Calculated properties

[transition-state theory on rev-vdW-DF2//r²SCAN+rVV10] hydroxylated monoclinic HfO2(-111), with 2.3 terminal OH and 2.3 bridging OH per nm², reaction Ru(dmbd)(CO)3 → RuC9H10O3* (in which the surface's O-H bond parts; Ru(dmbd)(CO)3 = tricarbonyl(2,3-dimethylbutadiene)ruthenium), 1.31 nm² cell, gas at 10 Pa (remark: this method missed its lab check on sticking probabilities): activation energy of the reaction from the adsorbed state, from the local Arrhenius slope at 250 °C = 0.72 eV, log k (base 10, k in s⁻¹) for the surface reaction from the adsorbed state at 250 °C = 4.9, log kb (base 10, backward reaction, s⁻¹) at 250 °C = 7.8, log₁₀ of the forward reaction rate per surface site (s⁻¹) at 250 °C, back reaction ignored = -3.1